Simulation summary

DFT (PBEsol) predicts that the band of the Si-N stretch of N bonded to two C and Si (mixed with the symmetric N-C stretch of CH3 bonded to N; one mode per cell) at the reacting site after the step SiMe3(NMe2) → SiMe3* + NMe2* on Si(100)-p(2×2) (clean, buckled dimers) (supercell cross-section 1.2 nm²) (remark: not checked against measurements; the product may have lower forms) has an infrared intensity (per cell, field normal to the surface) of 3.6 km/mol.
rev-vdW-DF2 gives the band of the O-H stretch of weakly hydrogen-bonded OH bonded to Si (the lower in wavenumber of 2 such; one mode per cell) at the reacting site before the step O-H* + RuCp2 → O-Ru(C5H5)* + CpH on low-cristobalite SiO2(101) (single-silanol coverage: 4.9 nm⁻²) (supercell cross-section 1.6 nm²) (remark: not checked against measurements) an infrared intensity (per cell, field normal to the surface) of 17 km/mol.
rev-vdW-DF2 gives the band of the symmetric Ru-N stretch of N bonded to two C and two Ru (mixed with the motion of the slab's own bonds; one mode per cell) at the reacting site before the step SiMe3* → SiMe2* + Me* (earlier: SiMe3(NMe2) dissociates at its bond to NMe2) on bare ruthenium (0001) substrate (supercell cross-section 1.0 nm²) (remark: not checked against measurements) an infrared intensity (per cell, field normal to the surface) of 0.7 km/mol.
DFT (PBEsol) predicts that the band of the twist of NH2 bonded to two Si (mixed with the Mo-N stretch of N bonded to Mo and Si; one mode per cell) at the reacting site before the step N-MoF5* + N2H4 → N-MoF4(NHNH2)* + HF (earlier: MoF6 binds at N-H and loses F as HF; one surface proton had also moved) on NH2/NH-terminated β-Si3N4(0001) (6.0 NH2 nm⁻², 6.0 NH nm⁻²) (supercell cross-section 1.5 nm²) (remark: not checked against measurements; rough, from few k-points) has an infrared intensity (per cell, summed over both in-plane directions) of 160 km/mol.